crystal & space group & system & theory & remark & net spin moment of the cell [μB] & largest spin moment on one atom [μB] \\
\hline
trigonal ScYAlN3 & P3m1 & Pb_Y center, substitution level 1/4 & LDA & doubtful & 0.153 & 0.029 \\
MgGe2Br6 & P-3m1 & Sb substituting for Ge, 1 in 8 & RPBE & doubtful: the moment doesn't fit the electron count, so bands are partly filled on this k-mesh & 0.773 & 0.227 \\
Sb4SSe2Te3 & - & As_Se center (6-fold site) in a sheet, substitution level 1/4 & PBE & doubtful & 0.334 & 0.058 \\
O3-type NaCrS2 & R-3m & Ni_Cr center, substitution level 1/7 & PBE+U & - & 19 & 3.199 \\
monoclinic MgZn3O4 & Pm & N_O center (site 3 of 4), 12.5% N-doped & vdW-DF-C09 & - & 0.986 & 0.515 \\
tetragonal HfZrO4 & P-4m2 & Va_Zr (q = 0) center, supercell of 24 atoms & PBE & - & 4 & 0.749 \\
GeSi2N4 & Pm & S substituting for N (site 6 of 8), 1 in 16 & PBE & - & 1 & 0.234 \\
ZnSiN2 & P3m1 & neutral Zn-on-Si antisite, 36-atom cell & PBE & doubtful & 0.206 & 0.058 \\